Calculated properties

Task: estimate the optB88-vdW result for the (0001) face of rhombohedral TaNi₃ (R-3m, rhombohedral) (19.2 Å film) (remark: doubtful: it includes the strain energy of another functional's geometry).
Answer: surface energy 2.55 J/m2

Q: What does HSE06 hybrid DFT give for the (100) face of orthorhombic perovskite NaFeF₃ (8.5 Å film)?
A: The surface energy is 0.46 J/m2.